With LAK, we obtain for Sn6PbSi3 (Cm) (remark: doubtful: it includes the strain energy of another functional's geometry) an energy of formation of 0.19 eV/atom.
Calculations on 1T-ferrous chloride (P-3m1) (initial symmetry C2/m) with r²SCAN+rVV10 (remark: doubtful: it includes the strain energy of another functional's geometry) yield an energy of formation of -1.11 eV/atom. Measurements on FeCl2 (lawrencite, R-3m) find a formation enthalpy of -341.7 kJ/mol (298.15 K).
With MACE-MPA-0+D3(BJ) (machine-learned potential), we obtain for cubic rubidium lead iodide an energy of formation of -1.21 eV/atom.
Calculations on 6H-cadmium iodide (P3m1) with PBE+D3 yield an energy of formation of -0.95 eV/atom. As measured, CdI2 (phase not stated) has a formation enthalpy of -203 kJ/mol (298 K).
Calculations on ScIrSi3 (I4mm) with r2SCAN meta-GGA (remark: doubtful: it includes the strain energy of another functional's geometry) yield an energy of formation of -0.66 eV/atom.
With r²SCAN+rVV10, we obtain for Y2Bi2PCl (P3m1) an energy of formation of -0.87 eV/atom.
With DFT-LDA, we obtain for Ta2CrMoP4 (P3m1) (remark: doubtful: it includes the strain energy of another functional's geometry) an energy of formation of -0.81 eV/atom.
Calculations on Mg4SeTe3 (P-6m2) with PET-OMat-S (machine-learned potential) yield an energy of formation of -0.90 eV/atom.
Calculations on Li2Ca4ZnCd (R-3m) with DFT (PBE) yield an energy of formation of -0.15 eV/atom.
With DFT (PBE), we obtain for NbSe2F (P212121) (remark: doubtful: it includes the strain energy of another functional's geometry) an energy of formation of -1.20 eV/atom.
Calculations on InVNAs (P3m1) with DFT-LDA (remark: doubtful) yield an energy of formation of -0.30 eV/atom.
With DFT (PBEsol), we obtain for Pb2AsPS6 (C2/m) (remark: doubtful: it includes the strain energy of another functional's geometry) an energy of formation of -0.12 eV/atom.
With SevenNet-l3i5 (machine-learned potential), we obtain for Pt2CoNiSi8 (R3m) an energy of formation of -0.45 eV/atom.
Calculations on Pd4Pt2Si3 (Amm2) with DFT-LDA (remark: doubtful: it includes the strain energy of another functional's geometry) yield an energy of formation of -0.76 eV/atom.
Calculations on MnGe (manganese monogermanide) (P213) with DFT (PBEsol) yield an energy of formation of -0.19 eV/atom.
Calculations on HgZnSe2 (P3m1) with PET-OMAD-S (machine-learned potential) yield an energy of formation of -0.41 eV/atom.
With AM05, we obtain for BaSrHf2O6 (P4/mmm) (remark: doubtful: it includes the strain energy of another functional's geometry) an energy of formation of -3.44 eV/atom.
Calculations on InGa2PBi2 (I-4m2) with r2SCAN meta-GGA (remark: doubtful: it includes the strain energy of another functional's geometry) yield an energy of formation of -0.06 eV/atom.
With MACE-MPA-0+D3(BJ) (machine-learned potential), we obtain for Lu4S5O (Cm) an energy of formation of -2.40 eV/atom.
Calculations on GeZn3O4 (P4/mmm) with r2SCAN meta-GGA yield an energy of formation of -1.19 eV/atom.
With DFT (PBEsol), we obtain for Ni3Al4 (Cm) an energy of formation of -0.45 eV/atom.
Calculations on MoFeNi (P3m1) with DFT-LDA (remark: doubtful: it includes the strain energy of another functional's geometry) yield an energy of formation of 0.22 eV/atom.
With r²SCAN+rVV10, we obtain for Li2Ag4PtNi (R-3m) (remark: doubtful: it includes the strain energy of another functional's geometry) an energy of formation of -0.05 eV/atom.
Calculations on Ge2BiInS5 (P3m1) with DFT-LDA (remark: doubtful: it includes the strain energy of another functional's geometry) yield an energy of formation of -0.45 eV/atom.
With DFT (PBEsol), we obtain for GaAlN2 (P3m1) (P3m1 chemical order, 33% hetero-pairs) an energy of formation of -1.07 eV/atom.
With DFT (PBEsol), we obtain for NiCu2 (Fm-3m) an energy of formation of 0.61 eV/atom.
With DFT (PBEsol), we obtain for Mn2CoAgSb2 (R3m) (remark: doubtful: it includes the strain energy of another functional's geometry) an energy of formation of 0.11 eV/atom.
Calculations on MgZn5O6 (P3m1) with SevenNet-0 (machine-learned potential) yield an energy of formation of -1.67 eV/atom.
With DFT (PBEsol), we obtain for Ga8P3As5 (P2) an energy of formation of -0.34 eV/atom.
Calculations on Hf3Ti3C4 (P3m1) with TPSS (remark: doubtful: it includes the strain energy of another functional's geometry) yield an energy of formation of -0.81 eV/atom.
Calculations on PbSnSbBi (R3m) with revPBE yield an energy of formation of 0.14 eV/atom.
Calculations on Mg4HfN4 (P-43m) with DFT (PBE) yield an energy of formation of -0.68 eV/atom.